Compound	Space group	System	Theory	Remark	Bulk modulus [GPa]
Cs2CaCd2S4	C2/m	-	DFT (PBEsol)	-	29
V10Ru	C2/m	-	DFT (PBEsol)	-	213
tetragonal Ba4 Sn1	I4/m, tetragonal	-	PET-OMAD-S (machine-learned potential)	doubtful: it relaxed to a cell whose proportions differ from the given one's by over 8%	10
cubic As3 Bi1 Ga4	P-43m, cubic	-	WC	-	58
KLaCl4	P4/mmm	on the lattice of KLaBr4	hybrid DFT (HSE06)	-	13
tetragonal C1 Ga2 S1	I-42d, tetragonal	-	SevenNet-l3i5 (machine-learned potential)	-	91
orthorhombic Co1 Mo1 Si1	Pnma, orthorhombic	-	DFT (PBEsol)	-	263
hexagonal Fe1 Nb6 Sb2	P-62m, hexagonal	-	hybrid DFT (HSE06)	-	187